Simulation summary

formula; space group; functional; computed bandgap [eV]
NaAlTe2; Pna2_1; DFT-HSE06; 3.21
SiOS; Pm; DFT-HSE06; 3.91